Simulation summary

Compound & Space group & Method & Formation energy [eV/atom] \\
\hline
Pd2InSn2 & P4/mbm & r2SCAN meta-GGA & -0.24 \\